Computed values

Formula & System & Functional & Remark & Interlayer BE [meV Å⁻²] \\
\hline
a parallel bilayer of MoSe2 sliding from AbA BcB to AbA CaC stacking & at +1% biaxial strain, sites lettered from the bottom, anions in capitals & LDA & not checked against measurements; the LDA lacks long-range dispersion & 13.33 \\